Compound & Space group & System & Method & Remark & Electron effective mass [electron masses] \\
\hline
ordered Pb$_3$Zn$_2$Se$_2$Te$_{0.5}$S$_{2.5}$ & Pm & - & DFT (r2SCAN) & - & 0.23 \\
ordered PbMgS$_{0.5}$Se$_{1.5}$ & P4mm & at 4.5 GPa & WC & - & 0.24 \\
CdPb$_4$Se$_2$Te$_3$ & I4mm & - & DFT (PBEsol) & doubtful: the gap is so narrow that the bands may be inverted & 0.15 \\
NbNaS$_2$ & P-6m2 & -1% biaxial strain in the (0001) plane & DFT (PBEsol) & - & 0.49 \\
ZnPdY$_2$O$_6$ & R-3 & - & PBEsol+SOC & - & 2.62 \\
Ag$_2$SrGeS$_4$ & Pmn2$_1$ & +3% biaxial strain in the (100) plane & DFT (r2SCAN) & - & 0.23 \\
AlCdF$_5$ & Immm & - & optB88-vdW & - & 0.56 \\
ordered HfGe$_{0.5}$Si$_{0.5}$O$_4$ & P-4m2 & +1.5% biaxial strain in the (001) plane & WC & - & 0.58 \\